| Compound | Symmetry | Functional | Calculated direct band gap [eV] |
|---|---|---|---|
| LiAl3P2Te2 | P-4m2 | r²SCAN+rVV10 | 1.56 |